- Co₂Zn₂Ge (space group P3̄m1, No. 164), -1.6% strain applied along the [112̄0] axis: HSE lowest optical phonon at the zone centre (negative if imaginary) 118.3 cm⁻¹